According to r²SCAN+rVV10, C₄H₁₄Cl₄HgN₂ in P2₁/c has a mean Bader charge (N) of -1.13 e, a mean Bader charge (H) of 0.23 e, a mean Bader charge (Hg) of 0.92 e, a mean Bader charge (C) of 0.15 e and a mean Bader charge (Cl) of -0.63 e.